DFT results

PBE+D3(BJ) gives a two-dimensional structure of BiSbTe₃ (P2₁/m) (1-layer) an electron affinity of 4.21 eV.

GGA-PBEsol predicts that La2Pd4CdPb (P-3m1) has a density of states within about 0.2 eV of the Fermi level of 0.583 states/eV per atom.